DFT results

DFT (r2SCAN) gives TiWC in P31m a ρab (phonon-limited, 300 K) of 54.92 micro-ohm cm, a phonon-induced electrical resistivity in the c direction at 300 K of 78.65 micro-ohm cm, an electron-phonon coupling constant λ of 0.384 and an electronic MFP λe (T = 300 K) of 4.102 nm.
SevenNet-l3i5 (machine-learned potential) gives HfTiNbZn in P4mm an E_f of -0.08 eV per atom.
SevenNet-l3i5 (machine-learned potential) predicts that TiV3NiZn in I4/mmm has an E_f of -0.09 eV per atom.
r²SCAN+D3(BJ)-ATM predicts that ordered Ga0.25Al0.25In0.5N in Pc has a mean electronic dielectric constant ε∞ of 5.895 and an orientationally averaged refractive index in the long-wavelength limit of 2.428.
DFT (r2SCAN) predicts that Tl3SO4F in P-43m (remark: without LO-TO splitting) has a top zone-centre optical mode of 1014 cm^-1.
DFT (PBEsol) predicts that Sc2SnN in R-3m (remark: doubtful) has an intraband plasma energy for polarisation parallel to the basal plane of 4.766 eV, an intraband plasma energy for polarisation parallel to the c axis of 2.046 eV and a ρ0λ along c of 59.12 10⁻¹⁶ Ω m².
DFT (r2SCAN) predicts that ordered HfSn0.5Ge0.5O4 in Cmmm has a transverse elastic wave velocity in the polycrystal of 3.778 km s⁻¹ and a θD from the mean sound velocity of 554.4 K.
PET-MAD-S 1.6 (machine-learned potential) predicts that Fr2PI4Br in I4mm has a θD from the mean sound velocity of 100.5 K.
hybrid DFT (HSE06) predicts that TaCuAl in P-62m (remark: doubtful: it includes the strain energy of another functional's geometry) has an E_f of -0.10 eV per atom.
DFT (PBEsol) predicts that Al3BN2P2 in P-4m2 has a frequency of the lowest Γ-point optical mode (negative values denote imaginary frequencies) of 155.7 cm^-1, an average κL at 300 K of 87.75 W m-1 K-1, a lattice thermal conductivity perpendicular to the c axis at 300 K of 101.5 W m-1 K-1, a lattice thermal conductivity parallel to c (300 K) of 60.34 W m-1 K-1 and an average lattice thermal conductivity of the isotopically pure crystal at 300 K of 88.59 W m-1 K-1.
DFT (PBEsol) predicts that ordered Sn0.2Si0.3Ge0.5 in R3m ([0001], [1-100] shear strain component = +0.75%) (remark: without LO-TO splitting) has a top zone-centre optical mode of 381 cm^-1.
DFT (LDA) predicts that La3YO in Pm-3m (at 0.5 gigapascals) has a volume of 26.1 Å³/atom.
PET-OMAD-S+D3(BJ) (machine-learned potential) predicts that GePTe3 in R-3 (+3% biaxial strain parallel to (0001)) has a frequency of the lowest Γ-point optical mode (negative values denote imaginary frequencies) of 66.70 cm^-1.
r²SCAN+D3(BJ) predicts that HfSnSe2Te2 in P-3m1 (-3.6% uniaxial strain along [0001]) has an a of 3.909 Å, a lattice parameter c of 12.51 Å, a ρ_calc of 7.126 g cm⁻³, an average nearest-neighbour interatomic distance of 2.799 Å, a minimum distance from Hf to its nearest neighbors of 2.865 Å and a maximum first-shell bond length around hafnium of 2.865 Å.
DFT (PBEsol) predicts that Ba2Ni2In in R-3m (at 4 gigapascals) has a (V − V0)/V0 of -15.71 %.
r²SCAN+D3(BJ)-ATM predicts that LaZrBiO6 in P312 has an electron effective mass of 0.63 m₀.